First-principles data

Q: What does PET-MAD-S 1.6 (machine-learned potential) give for AsGaIn2Sb2 in P-4m2 (remark: without LO-TO splitting)?
A: The highest optical phonon frequency at Γ is 221 cm^-1.

Q: What does HISS give for the Nb-Ag compound NbAg4 in I4/m ((001) biaxial strain, ε = -3%) (remark: without LO-TO splitting)?
A: The highest optical phonon frequency at Γ is 196 cm^-1.

Task: estimate the DFT (r2SCAN) result for ordered In0.25Al0.75Sb0.5P0.5 in P3m1 (remark: without LO-TO splitting).
Answer: highest optical phonon frequency at Γ 437 cm^-1

Q: What does SevenNet-l3i5 (machine-learned potential) give for Ga2S2Se2Sr in Cccm (remark: without LO-TO splitting)?
A: The highest optical phonon frequency at Γ is 356 cm^-1.